First-principles data

formula	space group	system	theory	remark	highest zone-center phonon [cm-1]
YNaAs2O7	No. 5	ε_[100] = +1%, uniaxial	PBEsol	without LO-TO splitting	885